First-principles data

With DFT (PBEsol), we obtain for Sc at the Hf position (16-fold site) in monoclinic HfCr₃ (C2/m, No. 12) (1 of 9 replaced) an energy of substitution of 0.7 eV.